First-principles data

formula & system & method & remark & distance from the molecule-derived F to the attacked Si site [Å] \\
\hline
Si$_{27}$C$_{18}$O$_{45}$H$_{54}$ supercell representing low-k OSG (SiCOH) with 2 terminal methyls per 3 Si & reaction Si-CH3 + HF → Si-F + CH4 of one molecule with one Si-CH3 bond, product of attack on Si (linked to 3 O, 1 C) with C leaving (linked to 3 H, 1 Si, at 108°/111°/113° to the bond), for one representative linkage of 1.83 Å & r2SCAN+rVV10 & the glass is a bond-switching model & 1.58 \\